Calculated properties

Compound & Space group & Case & Theory & Remark & Result \\
\hline
MgSrPF & P4/nmm, No. 129 & - & rev-vdW-DF2 & - & isotropic shear modulus μ (Hill approximation) 33.00 GPa; aggregate Young's modulus Y (VRH) 82.31 GPa; elastic stiffness constant C$_{11}$ 120.7 GPa; elastic stiffness constant C$_{12}$ 18.63 GPa; elastic stiffness constant C$_{13}$ 34.64 GPa \\
InPdF$_{6}$ & P$\bar{1}$, No. 2 & - & SevenNet-0 (machine-learned potential) & - & isotropic shear modulus μ (Hill approximation) 14.32 GPa; aggregate Young's modulus Y (VRH) 35.72 GPa; ν (Hill average) 0.247; longitudinal sound velocity v$_{l}$ (polycrystalline) 2.978 km s⁻¹; isotropic aggregate V$_{S}$ 1.726 km s⁻¹; θ$_{D}$^el 234.0 K \\
Cd2ZnC10N4O8H14Cl4 & P-1 & - & GGA-PBEsol & - & isotropic shear modulus μ (Hill approximation) 8.25 GPa; aggregate Young's modulus Y (VRH) 21.82 GPa; ν (Hill average) 0.322; longitudinal sound velocity v$_{l}$ (polycrystalline) 3.637 km s⁻¹; isotropic aggregate V$_{S}$ 1.864 km s⁻¹ \\
WHfN & P4/nmm, No. 129 & - & r²SCAN & doubtful & isotropic shear modulus μ (Hill approximation) 160.0 GPa; aggregate Young's modulus Y (VRH) 404.2 GPa; elastic stiffness constant C$_{44}$ 141.4 GPa; ν (Hill average) 0.263; longitudinal sound velocity v$_{l}$ (polycrystalline) 5.620 km s⁻¹; isotropic aggregate V$_{S}$ 3.187 km s⁻¹ \\
NiRhVTi$_{5}$ & Pmm2, No. 25 & - & PET-OMat-S (machine-learned potential) & - & isotropic shear modulus μ (Hill approximation) 45.12 GPa; aggregate Young's modulus Y (VRH) 122.8 GPa; ν (Hill average) 0.361; longitudinal sound velocity v$_{l}$ (polycrystalline) 5.751 km s⁻¹; isotropic aggregate V$_{S}$ 2.685 km s⁻¹; θ$_{D}$^el 365.1 K \\
MoVGaC & P-3m1 & - & PET-OMat-S (machine-learned potential) & - & isotropic shear modulus μ (Hill approximation) 104.3 GPa; aggregate Young's modulus Y (VRH) 259.1 GPa; elastic stiffness constant C$_{11}$ 279.8 GPa; elastic stiffness constant C$_{12}$ 75.03 GPa; elastic stiffness constant C$_{13}$ 128.5 GPa; elastic stiffness constant C$_{33}$ 289.2 GPa \\
Ca4Au4AlCd & Pmmm & - & PET-OMat-S (machine-learned potential) & - & isotropic shear modulus μ (Hill approximation) 20.59 GPa; aggregate Young's modulus Y (VRH) 54.98 GPa; ν (Hill average) 0.335; longitudinal sound velocity v$_{l}$ (polycrystalline) 3.350 km s⁻¹; isotropic aggregate V$_{S}$ 1.668 km s⁻¹; θ$_{D}$^el 192.1 K \\
CeRuFe & Imma & - & PET-OMat-S (machine-learned potential) & - & isotropic shear modulus μ (Hill approximation) 20.26 GPa; aggregate Young's modulus Y (VRH) 57.29 GPa; ν (Hill average) 0.414; longitudinal sound velocity v$_{l}$ (polycrystalline) 3.776 km s⁻¹; isotropic aggregate V$_{S}$ 1.448 km s⁻¹; θ$_{D}$^el 190.1 K \\
Pd$_{5}$CoSi$_{3}$ & I$\bar{4}$m2, No. 119 & - & PET-OMat-S (machine-learned potential) & - & isotropic shear modulus μ (Hill approximation) 49.81 GPa; aggregate Young's modulus Y (VRH) 135.1 GPa; elastic stiffness constant C$_{11}$ 222.6 GPa; elastic stiffness constant C$_{12}$ 133.3 GPa; elastic stiffness constant C$_{13}$ 115.0 GPa; elastic stiffness constant C$_{33}$ 239.4 GPa \\
PtCo$_{4}$Fe$_{5}$ & P4/mmm, No. 123 & - & EAM (force field) & doubtful: it relaxed to a cell whose proportions differ from the given one's by over 8% & isotropic shear modulus μ (Hill approximation) 73.66 GPa; aggregate Young's modulus Y (VRH) 197.2 GPa; elastic stiffness constant C$_{11}$ 250.1 GPa; elastic stiffness constant C$_{12}$ 188.0 GPa; elastic stiffness constant C$_{13}$ 180.9 GPa; elastic stiffness constant C$_{33}$ 236.8 GPa \\
ZnGeO$_{3}$ & R32, No. 155 & on the lattice of NiGeO3 & GGA-PBEsol & - & isotropic shear modulus μ (Hill approximation) 80.90 GPa; aggregate Young's modulus Y (VRH) 217.8 GPa; elastic stiffness constant C$_{11}$ 366.4 GPa; elastic stiffness constant C$_{12}$ 218.1 GPa; elastic stiffness constant C$_{13}$ 148.1 GPa \\
NiV$_{6}$Ge & Pm$\bar{3}$, No. 200 & - & SevenNet-l3i5 (machine-learned potential) & - & isotropic shear modulus μ (Hill approximation) 42.94 GPa; aggregate Young's modulus Y (VRH) 119.4 GPa; elastic stiffness constant C$_{11}$ 225.2 GPa; elastic stiffness constant C$_{12}$ 160.6 GPa; elastic stiffness constant C$_{44}$ 52.00 GPa; ν (Hill average) 0.391 \\